Within DFT-r2SCAN, diffusion of interstitial sodium in Ti2AlN in No. 194 is found to have a magnetic moment of Na (in the lowest state) of 0 μB, a relaxation volume (in the lowest state) of 17.3 Å³, a shortest Na-Al distance (in the lowest state) of 2.34 Å and a shortest Na-Ti distance (in the lowest state) of 2.49 Å.